1. orthorhombic MgN2Si: DFT-PBE theoretical density 3.08 g/cc, energy above the convex hull of competing phases -208 meV atom⁻¹, cohesive energy per atom 5.30 eV per atom [measured: density 3.14 g/cm³ (ceramic, 300 K)]
2. BGe2LiN4 [Pc, #7]: DFT-r2SCAN theoretical density 4.92 g/cc, energy above the convex hull of competing phases 144 meV atom⁻¹, cohesive energy per atom 4.88 eV per atom